InAu3Zr4 (space group P4/mmm, tetragonal), neutral antisite In on the Zr sublattice, 32-site supercell
functional: r²SCAN
N(E) within ~0.4 eV of EF: 0.871 states/eV per atom

IrTaSi (001) (space group Pnma, orthorhombic), 14.5 Å thick
functional: LDA
electron work function: 4.74 eV